1. amorphous indium gallium zinc oxide with an atomic ratio of In:Ga:Zn = 2:3:1, In atom (bonded to 6 O; 3.26 Å from the defect) at interstitial H (charge -1; as a hydroxyl; nearest metals Ga at 2.5 Å, In at 2.5 Å, Ga at 2.6 Å, Ga at 3.0 Å and Ga at 3.0 Å): r²SCAN (remark: such values missed their lab check, which had only other elements; a learned potential made the glass; it may ionize in a larger cell; metals trap two of the electrons, and in HSE06 such forms are almost never as stable as charge +1) ¹¹⁵In quadrupolar coupling constant C_Q 164 MHz, quadrupole asymmetry parameter η 0.78
2. a free-standing (100) film of 6 cation layers cut from antipolar orthorhombic (Pbca) ZrO2, indexed on a 10.1 × 5.3 × 5.1 Å cell, with 3 H2O taken up on each face per 27 Å² cell: r²SCAN+rVV10 (remark: not checked against measurements; some molecules are loosely bound and turn easily; sensitive to the arrangement of H; the k-mesh can miss a band edge) ionisation energy I (mean of top and bottom faces) 6.50 eV, EA (average of both surfaces) 2.04 eV, calculated bandgap (counting any surface states) 4.47 eV
3. wurtzite-type ZnO with sodium substituted on 4.17% and aluminum on 4.17% of the cation sites, zero stress, one Zn<sub>44</sub>Na<sub>2</sub>Al<sub>2</sub>O<sub>48</sub> special quasirandom structure (SQS), single-domain: r²SCAN+rVV10 (remark: not checked against measurements) e33 1.30 C/m2, e31 -0.64 C/m2, e15 -0.51 C/m2, effective piezoelectric stress coefficient e<sub>31</sub>,f of a clamped film -1.33 C/m2
4. gaseous GaF2(PMe3), name: difluoro(trimethylphosphine)gallium: ωB97M-V//ωB97X-D3(BJ) (remark: not checked against measurements) adiabatic electron affinity for forming the anion as weakly bound fragments 2.17 eV